r2SCAN, of the electrons alone, at long wavelengths gives PbBiO2Cl [P4/mmm] a refractive index of 2.312 and a birefringence of 0.124.

rev-vdW-DF2 gives At1 Bi1 Ge1 [R3̄m, #166] a net moment of 0.00 μB per atom.